Simulation summary

corundum (alumina), H_i, charge 0, spin 1/2, about S6 symmetry, nucleus: Al with 6 O at 1.89 to 1.97 Å and 1 H at 1.93 Å, 1.93 Å from the atom with the most spin, mean of 2 alike
functional: PBEsol on HSE06 geometries
remark: this charge is never the stable one
quadrupole coupling eQVzz/h of ²⁷Al: 0.29 MHz
net spin on the atom (in its Voronoi cell): 0.007 electrons

aluminum nitride (AlN), O_N-Vac_Al complex, charge +1, spin 3/2, about Cs symmetry, nucleus: Al with 4 N at 1.87 to 1.89 Å, 1.89 Å from the atom with the most spin, mean of 2 alike
functional: PBEsol on HSE06 geometries
remark: a state with opposed spins is lower; the ground state is unsure
quadrupole coupling eQVzz/h of ²⁷Al: 4.02 MHz
net spin on the atom (in its Voronoi cell): 0.002 electrons